1. Ca2MgCu4 (I4/mcm), (101) surface, 15.0 Å film: WC (remark: doubtful: it includes the strain energy of another functional's geometry) surface formation energy 1.13 J/m2
2. Zr2RuPd (P4/mmm), (110) surface, 4.6 Å film: PET-OMat-S (machine-learned potential) surface formation energy 1.34 J/m2
3. (100) ZrTiSn surface (No. 139), 5.9 Å thin film: PET-OMat-S (machine-learned potential) surface formation energy 1.68 J/m2
4. (110) ScAg₂Zn surface (No. 99), 9.4 Å thin film: r2SCAN surface formation energy 1.03 J/m2
5. (100) KBiO₂ surface (No. 15), 9.6 Å thin film: MACE-MPA-0 (machine-learned potential) surface formation energy 0.47 J/m2
6. ScNb2O6 (P21/c), (010) surface, 4.8 Å film: SevenNet-l3i5 (machine-learned potential) surface formation energy 0.84 J/m2
7. (110) MgZr₂Pt surface (No. 99), 11.7 Å thin film: EAM (force field) surface formation energy 1.42 J/m2
8. (100) Y₂Pd₂In surface (No. 127), 3.8 Å thin film: r²SCAN+SOC surface formation energy 1.37 J/m2
9. (101̄0) MgLaRu surface (No. 189), 6.3 Å thin film: MACE-MPA-0 (machine-learned potential) surface formation energy 0.91 J/m2
10. (110) WMoPt₄ surface (No. 123), 7.8 Å thin film: HISS+SOC (remark: doubtful: it includes the strain energy of another functional's geometry) surface formation energy 2.82 J/m2
11. (010) VMo₂ surface (No. 63), 6.5 Å thin film: r²SCAN+D3(BJ) surface formation energy 3.73 J/m2
12. (001) NiV₂S₄ surface (No. 12), 5.2 Å thin film: MACE-MPA-0 (machine-learned potential) surface formation energy 1.07 J/m2